r2SCAN+rVV10 run on bare β-Si3N4(0001), F atom (bonded to Si of the surface; one of 3 alike) of reacted octafluorocyclobutane (split into C4F5 (on N and Si) and 3 × F (on Si)), coverage 0.67 per nm² (remark: the surface is metastable, as it has a lower form; other products may be lower) finished: F–Si(surf) bond length = 1.58 Å, perpendicular height above the outermost heavy atom of the adsorbate-free substrate = 1.1 Å